Calculated properties

* hexagonal TiZnO3, -1% uniaxial strain along [0001]: LDA electron effective mass 3.19 mₑ
* C2H7N3S2 in P-1, at 2 GPa: r²SCAN+D3(BJ) electron effective mass 1.48 mₑ
* Sn3Sr4O10 in I4/mmm, +2.4% biaxial strain in the (100) plane: r²SCAN+rVV10 electron effective mass 0.30 mₑ
* Ga3AlGe4O14 in P1: r2SCAN electron effective mass 0.33 mₑ
* InGa2As3 in Cmc21: r2SCAN electron effective mass 0.04 mₑ
* ScHg2RbTe4 in I222, +0.75% shear strain between [010] and [100]: r2SCAN electron effective mass 0.59 mₑ
* SnCa4GeSe6 in C2/m: revTPSS (remark: doubtful) electron effective mass 0.16 mₑ
* CdBH5 in C2/c, -1.5% biaxial strain in the (001) plane: LDA electron effective mass 0.54 mₑ
* C6H4N2O in P21/c: HSE06+D3 (remark: doubtful) electron effective mass 3.90 mₑ
* Ca3BaSe4 in Imma: PBEsol electron effective mass 0.40 mₑ
* In3Ga4BN8 in P3m1: r2SCAN electron effective mass 0.13 mₑ
* Mo2Ag2O7 in P-1, +1% biaxial strain in the (100) plane: PBEsol (remark: doubtful) electron effective mass 1.36 mₑ
* SnCaO2 in Pmmn: rev-vdW-DF2 electron effective mass 0.46 mₑ
* Ta2SrO6 in P4/mmm, +2% biaxial strain in the (001) plane: PBEsol (remark: doubtful) electron effective mass 0.41 mₑ
* 21H-SiC, +2% biaxial strain in the (0001) plane: HSE06 electron effective mass 0.44 mₑ [observed: unstrained SiC (phase not stated): electron mass 0.6 m_e]
* TlAuI4 in C2/m: mTASK electron effective mass 0.39 mₑ
* CdN6 in P21/c: rev-vdW-DF2 electron effective mass 3.88 mₑ
* ScGa2AlN4 in Pm, at 2 GPa: r²SCAN+rVV10 electron effective mass 0.29 mₑ
* NaTaO3 in Pm-3m, on the lattice of NaUO3: PBEsol+SOC electron effective mass 0.43 mₑ
* AgBC4N4 in P-43m, +1.6% uniaxial strain along [001]: r2SCAN electron effective mass 2.56 mₑ
* C22H12S2 in P21: rVV10 electron effective mass 1.90 mₑ
* InGa6P7 in I-4m2, -1% biaxial strain in the (110) plane: r2SCAN electron effective mass 0.32 mₑ
* YGeTaO6 in P312, -3% biaxial strain in the (0001) plane: LDA (remark: doubtful) electron effective mass 0.71 mₑ
* hexagonal close-packed Ar: LDA electron effective mass 0.49 mₑ [observed: Ar (solid, Fm-3m): electron mass 0.5 m_e (from Wannier series of Xe impurity, impurity exciton spectra)]